DFT results

the clean p(2×2)-reconstructed Si(100) surface with asymmetric (buckled) dimers after uptake of 10.2 S atoms/nm² (surface unit cell of 1.18 nm²) was studied in r2SCAN+rVV10 (remark: a rebuilt layer, which a real surface needn't reach; this method missed its lab check on level shifts), where its highest occupied level of the slab's upper half (relative to vacuum) equals -5.96 eV and its lowest unoccupied level of the slab's upper half (relative to vacuum) equals -4.77 eV.